- Fe2PtAu3Ir2 in Pmmm, no. 47, +1.6% biaxial strain in (010), no Poisson relaxation: DFT-PBEsol density of states within about 0.2 eV of the Fermi energy 1.009 states/eV per atom, DOS spin polarization near EF -49.68 %, largest atomic spin magnetic moment 3.199 μ_B, strain-induced change in total energy 10.75 meV per atom, average in-plane normal stress (+ tensile, − compressive) 7.157 GPa
- Mn2Co3Al in Cmmm: DFT (r2SCAN) density of states within about 0.2 eV of the Fermi energy 0.399 states/eV per atom, DOS spin polarization near EF 69.10 %, largest atomic spin magnetic moment 2.956 μ_B
- TaAu2 in Cmmm: WC density of states within about 0.2 eV of the Fermi energy 1.009 states/eV per atom
- VRuPdSi3 in Pmm2, no. 25, with the lattice vectors of VRuCoSi3: rev-vdW-DF2 density of states within about 0.2 eV of the Fermi energy 0.442 states/eV per atom